DFT results

| formula | symmetry | method | remark | compression modulus [GPa] |
|---|---|---|---|---|
| Nb6Zr2VCr3 | Cmmm | r2SCAN | - | 159 |
| Ga5NPAs3 | No. 8 | PET-OMat-S+D3(BJ) (machine-learned potential) | - | 80 |
| ordered Pt5In2.5Ga0.5 | No. 10 | PBEsol | - | 194 |
| Pd6AuIn8 | R-3 | PET-OMat-S (machine-learned potential) | - | 91 |
| YSc3CNS2 | No. 12 | PET-OMat-S (machine-learned potential) | - | 122 |
| ordered ZrSiTe0.5Se0.25S0.25 | No. 107 | PBEsol | - | 90 |
| Ta2WAl | No. 123 | PBEsol | - | 208 |
| ordered Sr0.5Ca0.5Mg2Al2N4 | No. 1 | PET-OMAD-S (machine-learned potential) | - | 127 |
| Nb2O5 | C2/m | PBEsol | doubtful: a label or description may not fit the structure that was computed | 62 |
| Cr12Fe2Ru | I4/m | PET-OMat-S (machine-learned potential) | - | 199 |
| Pt2NiAl4 | No. 166 | PBEsol | - | 164 |
| RbClF | No. 139 | PBEsol | - | 22 |
| ordered PdBiTe0.75Se0.25 | No. 146 | PET-MAD-S 1.6 (machine-learned potential) | - | 74 |
| Ru9Ir | No. 187 | MACE-MPA-0 (machine-learned potential) | - | 362 |
| Co2AuAgSn4 | C2/m | PBEsol | - | 111 |
| AuNi3Sn3 | Cm | PBEsol | - | 121 |
| MgPt5Zn4 | P4/mmm | SevenNet-0 (machine-learned potential) | - | 168 |
| Hf2Co6B | No. 225 | PBEsol | - | 218 |
| ordered Mg0.25Zn0.75CN2 | No. 166 | PBEsol | - | 117 |
| YNiAu | P21/c | PBEsol | - | 119 |
| Nb2RhCo2 | No. 127 | PBEsol | - | 245 |
| LiCuAg2Cl4 | I-42m | GFN1-xTB (tight binding) | - | 41 |
| ScAlSe2Te | Imm2 | SG4 | - | 47 |
| Ta4NbPt | Amm2 | MACE-MPA-0 (machine-learned potential) | - | 224 |